Simulation summary

Compound, Symmetry, System, Theory, Remark, Result
hexagonal lanthanum sesquioxide, -, "chromium on the lanthanum site, charge +3, atom: O with 1 Cr at 1.65 Å and 3 La at 2.76 to 3.23 Å, 1.6 Å from the defect", PBEsol ΔSCF on r2SCAN geometries, "such values missed their lab check; less sure, as charge may have moved towards the hole", O 1s XPS chemical shift vs. the equivalent site in the defect-free crystal 2.30 eV; O 1s binding energy minus its site-averaged value in the defect-free lattice 2.43 eV
monoclinic zirconium(IV) oxide, No. 14, "complex formed by magnesium on the zirconium site and chlorine on the oxygen site, charge +3, on the O site with 3 Zr at 2.05 to 2.16 Å, atom: O with 1 Cl at 1.65 Å, 1 Mg at 2.18 Å and 2 Zr at 2.28 to 2.72 Å, 1.7 Å from the defect", r2SCAN ΔSCF, "such values missed their lab check; less sure, as charge may have moved towards the hole", O 1s XPS chemical shift vs. the equivalent site in the defect-free crystal 3.06 eV; O 1s binding energy minus its site-averaged value in the defect-free lattice 2.84 eV; screening contribution to the O 1s binding-energy shift with respect to the corresponding site in the pristine crystal -0.25 eV
clean AlN(10-10) surface, -, "O atom (bonded to C, and to Al of the surface; O-C 1.21 Å, O-surface Al 1.87 Å; one of 2 alike) of intact adsorbed Mo(CO)6, coverage 1.08 per nm²", PBEsol ΔSCF on r2SCAN+rVV10 geometries, not checked against measurements; a bond of the surface opens, ΔEB(O 1s) vs. O bonded to C in gas-phase molybdenum hexacarbonyl -1.74 eV
corundum (aluminum(III) oxide), -, "complex formed by lanthanum on the aluminum site and germanium on the aluminum site, charge +1, atom: O with 2 Al at 1.85 to 1.90 Å, 1 Ge at 1.93 Å and 1 La at 2.53 Å, 1.9 Å from the defect", HSE06 ΔSCF on r2SCAN geometries, such values missed their lab check, O 1s core-level shift relative to the perfect crystal 0.25 eV
pristine copper (100) substrate, -, "O atom (bonded to H, and to 4 Cu of the surface) of intact adsorbed OH, coverage 0.99 per nm²", r2SCAN ΔSCF on r2SCAN+rVV10 geometries, not checked against measurements, "O 1s BE shift from O with 2 bonded H neighbors in H2O vapor (WF of the adsorbate-free surface added) -3.91 eV; initial-state O 1s binding energy shift (vs. O bound to 2 H in gaseous H2O, work function of the adsorbate-free surface added) 1.22 eV; final-state (FS) term of the O 1s CLS (ref. O bound to 2 H in H2O gas, adsorbate-free surface WF added) -5.13 eV"
β-Ga2O3, C2/m, "C on O's site next to Li on Ga's site, charge +2, on the O site with 3 Ga at 1.84 to 1.94 Å, the O site with 4 Ga at 1.87 to 2.07 Å and the Ga site with 6 O at 1.94 to 2.08 Å, atom: O with 1 C at 1.30 Å, 1 Ga at 2.01 Å and 1 Li at 2.25 Å, part of the defect", HSE06 ΔSCF on r2SCAN geometries, such values missed their lab check, O 1s binding energy minus its site-averaged value in the defect-free lattice 2.38 eV
orthorhombic Hf0.5Zr0.5O2(100) on amorphous SiO2, -, O atom (bonded to 2 Si at 1.61 to 1.62 Å with an angle of 132°; 2.2 Å from the defect's centre; 5.7 Å into the amorphous SiO2 from the other interface) at an O vacancy (charge 0; 5.8 Å into the amorphous SiO2 from the interface) in a stack, PBEsol ΔSCF on HSE06 geometries, atoms' shifts narrowly missed their lab check; one small model of the interface; the alloy is an ordered stand-in; includes this model's interface dipole, "O 1s BE shift with respect to the mean line of pristine o-Hf0.5Zr0.5O2 1.60 eV; O 1s shift, initial-state part, relative to the mean line inside the defect-free orthorhombic Hf0.5Zr0.5O2 0.07 eV; final-state contribution to the O 1s core-level shift relative to the average line inside defect-free orthorhombic Hf0.5Zr0.5O2 1.53 eV"
HfO2/SiO2/Si(001), -, O atom (bonded to 1 Si at 1.66 Å and 2 Hf at 2.11 to 2.28 Å; 4.7 Å from the defect's centre; 0.4 Å into the amorphous SiO2 from the SiO2/HfO2 interface nearest the channel's upper face) at an O vacancy (charge 0; 0.5 Å into the amorphous SiO2 from the SiO2/HfO2 interface nearest the channel's upper face) in a stack, PBEsol ΔSCF on HSE06 geometries, atoms' shifts narrowly missed their lab check; one small model of the interface; a final state kept from drawing electrons into an empty level, "ΔBE of O 1s (reference: mean line inside the a-SiO2 on top of the channel, defect absent) -0.12 eV; initial-state contribution to the O 1s core-level shift, referenced to the mean line in the defect-free amorphous SiO2 on the channel's upper face 0.55 eV; O 1s shift, final-state (screening) part, relative to the mean line inside the defect-free amorphous SiO2 on the upper face of the channel -0.67 eV"